Calculated properties

HSE predicts that a (110) film of AlN (about 11 Å thick) has a calculated smallest direct gap of 4.007 eV.